First-principles data

DFT (PBEsol) run on lead telluride (Pb3Te4) (C2/m) finished: average distance from the Pb site to its 6 nearest neighbors = 3.210 Å
r2SCAN meta-GGA run on Sn4Pb2S3Te3 (P2/m) finished: average distance from the Pb site to its 6 nearest neighbors = 3.132 Å
HSE06 hybrid DFT run on lead pyrotantalate (Pb2Ta2O7) (C2/m) finished: average distance from the Pb site to its 6 nearest neighbors = 2.536 Å
HSE06 hybrid DFT run on calcium lead oxide (Ca2Pb3O8) (C2/m) finished: average distance from the Pb site to its 6 nearest neighbors = 2.178 Å